DFT results

1. 4H-carborundum, Mg-O pair (Mg_Si–Oᵢ), 4H polytype, charge +1, spin 1/2, on the quasi-cubic site of Si, about C1 symmetry, nucleus: Si with 4 C at 1.86 to 1.88 Å, 1.86 Å from the atom with the most spin, the lower in isotropic coupling's size of 2 such: DD-PBE0 on HSE06 geometries local spin population from Voronoi analysis 0.004 electrons
2. germanium, substitutional Cu dopant (Cu_Ge), at the measured lattice, charge 0, spin 1/2, about Cs symmetry, nucleus: Ge with 1 Cu at 2.30 Å and 3 Ge at 2.45 Å, 2.3 Å from the atom with the most spin: DFT-HSE06 (remark: probably depends on the cell's size; sensitive to the k-mesh) local spin population from Voronoi analysis 0.004 electrons, N_s↑ − N_s↓ in the atom's PAW sphere -0.001 electrons, p-orbital spin population in the atom's PAW sphere -0.001 electrons, d-projected spin magnetization within the atom's PAW sphere 0.003 electrons
3. monoclinic zirconium(IV) oxide, Hf-O pair (Hf_Zr–Oᵢ), charge +1, spin 1/2, about C1 symmetry, nucleus: Hf with 8 O at 2.04 to 2.81 Å, part of the defect, 2.81 Å from the atom with the most spin: r2SCAN on HSE06 geometries (remark: this charge is never the stable one) local spin population from Voronoi analysis -0.001 electrons
4. monoclinic hafnium(IV) oxide (P2₁/c, #14), Ba dopant on a Hf site (Ba_Hf), charge -1, spin 1/2, about C1 symmetry, nucleus: Hf with 7 O at 2.02 to 2.32 Å, 2.12 Å from the atom with the most spin: PBEsol on HSE06 geometries (remark: this charge is never the stable one) local spin population from Voronoi analysis 0.004 electrons
5. rutile tin(IV) oxide (P4₂/mnm, #136), Ni dopant on a Sn site (Ni_Sn), charge +1, spin 1/2, about C2v symmetry, nucleus: Sn with 6 O at 2.06 to 2.09 Å, 4.89 Å from the atom with the most spin, mean of 4 alike: DFT-HSE06 local spin population from Voronoi analysis 0.000 electrons
6. hexagonal lanthanum sesquioxide (P-3m1, #164), Fe dopant on a La site (Fe_La), charge +3, spin 2, about C1 symmetry, nucleus: La with 7 O at 2.32 to 2.79 Å, 3.44 Å from the atom with the most spin: DD-PBE0 on HSE06 geometries (remark: this charge is never the stable one; a lower, rearranged state exists) local spin population from Voronoi analysis 0.005 electrons